DFT results

1. ZrVSi2 (space group Cmmm): PET-OMat-S (machine-learned potential) formation energy per atom -0.35 eV per atom
2. rhombohedral B2NP (space group R3m, No. 160), +0.8% (11-20) biaxial strain: DFT-LDA frequency of the lowest Γ-point optical mode (negative values denote imaginary frequencies) 302.1 cm-1
3. orthorhombic Al2As3Ga (space group Imm2, No. 44), at 1.5 gigapascals: DFT (PBEsol) reciprocal of the direction-averaged inverse hole effective mass 0.193 mₑ
4. hexagonal Al2IN (space group P-6m2, No. 187): DFT-LDA density of states within about 0.2 eV of the Fermi energy 0.158 states/eV per atom